## YSc2InN4 in I-4m2, -0.75% biaxial strain in the (001) plane
r2SCAN results
strain energy per atom: 1.664 meV/atom
⟨σ∥⟩ (tension positive): -2.881 GPa

## orthorhombic Hf3Mg2Ba3Sb10 in Amm2
PET-MAD-S 1.6 (machine-learned potential) results
lowest q = 0 optical phonon frequency ν_opt (minus sign if imaginary): -53.66 cm-1

## Bi2RuCoO6 in C2/m, at 3 GPa
MACE-MPA-0 (machine-learned potential) results
cell volume per atom: 13 Å3/atom

## monoclinic Al4Ga3PAs6 in Cm, -2% biaxial strain in the (100) plane
GFN1-xTB (tight binding) results
strain energy per atom: 7.243 meV/atom
⟨σ∥⟩ (tension positive): -2.635 GPa

## orthorhombic NbTaTi2B8 in Pmmm
PET-OMat-S (machine-learned potential) results
formation energy from the elements: -0.9 eV per atom

## KAlTe2 in I4/mcm, -1% biaxial strain in the (001) plane
PBEsol results
strain component in the direction normal to (001): 0.303 %

## rhombohedral Ni3PtCo3 in R3m
PBEsol results
density of states within about 0.2 eV of the Fermi energy: 1.266 states/eV per atom
DOS spin polarization near EF: -72.99 %
largest local spin magnetic moment μ_spin: 1.694 Bohr magnetons

## orthorhombic Fe4CdB4Pb in Cmmm
PET-OMat-S (machine-learned potential) results
remark: without LO-TO splitting
highest-frequency Γ mode without LO–TO splitting: 890 cm-1

## monoclinic Cd7SSe2Te4 in Cm, +1.6% biaxial strain in the (001) plane, other dimensions held
PBE results
⟨dNN⟩: 2.734 angstrom
shortest S–neighbor distance in the first coordination shell: 2.601 angstrom
distance from S to its farthest first-shell neighbor: 2.687 angstrom

## monoclinic Ni2GeSi in P21
rev-vdW-DF2 results
remark: doubtful: it includes the strain energy of another functional's geometry
formation energy from the elements: -0.3 eV per atom

## monoclinic GeSi3 in P2/m, +1% uniaxial strain along [100]
PBE results
lattice parameter a: 6.509 angstrom
lattice constant b: 3.903 angstrom
c-axis lattice parameter: 6.742 angstrom
mass per unit volume: 3.042 g/cm3
⟨dNN⟩: 2.381 angstrom
shortest Si–neighbor distance in the first coordination shell: 2.346 angstrom

## MgO (magnesia)
LDA results
mass per unit volume: 3.713 g/cm3
⟨dNN⟩: 2.081 angstrom
lattice parameter a: 4.162 angstrom
average distance from the Mg site to its 6 nearest neighbors: 2.081 angstrom
measured: density = 3.581 g/cm³, a = 4.212 Å (NaCl type, 298 K, fine powder, X-ray diffraction)

## VReS4, sheet, +4.5% uniaxial strain along a shortest lattice vector
HSE06 results
calculated minimum direct band gap: 1.630 eV

## tetragonal InScN2 in P4/mmm
PBE results
conduction-band effective mass: 0.09 m0

## rhombohedral SnPbLa2O6 in R-3
LDA results
cell volume per atom: 15 Å3/atom

## Hf2CN in R-3m, +3% biaxial strain in the (11-20) plane
LDA results
density of states within about 0.2 eV of the Fermi energy: 0.248 states/eV per atom
⟨vF⟩: 8.417 10⁵ m/s

## Sn3Ge3As8 in R3, -2% uniaxial strain along [0001]
PBE results
strain energy per atom: 2.210 meV/atom
uniaxial stress (+ tensile, − compressive): -1.327 GPa

## orthorhombic In3NSb2 in Immm
r2SCAN+rVV10 results
density of states within about 0.2 eV of the Fermi energy: 0.325 states/eV per atom

## rhombohedral Cu8HfSc3 in R3m, on the lattice of Sc3HfIr8
PBE+rVV10L results
density of states within about 0.4 eV of the Fermi energy: 0.972 states/eV per atom

## ZrPbS in P4/nmm, -1.5% biaxial strain in the (001) plane
PBEsol results
lattice parameter a: 3.915 angstrom
c-axis lattice parameter: 8.195 angstrom
mass per unit volume: 8.737 g/cm3
⟨dNN⟩: 2.662 angstrom
shortest S–neighbor distance in the first coordination shell: 2.608 angstrom
distance from S to its farthest first-shell neighbor: 2.840 angstrom

## orthorhombic Al4P3As in Amm2, on the lattice of Al4P3Sb
PET-OMAD-S (machine-learned potential) results
lowest q = 0 optical phonon frequency ν_opt (minus sign if imaginary): 84.97 cm-1

## orthorhombic Ti2CaBaO6 in Imm2
PBEsol results
formation energy from the elements: -3.2 eV per atom

## cubic Ni2RhFe in F-43m, on the lattice of FeCoNi2
PBEsol results
⟨dNN⟩: 2.403 angstrom
average distance from the Rh site to its 8 nearest neighbors: 2.403 angstrom

## tetragonal BiYSbO4Br in I4/mmm, +0.75% biaxial strain in the (001) plane
HSE06@PBE results
calculated minimum direct band gap: 2.525 eV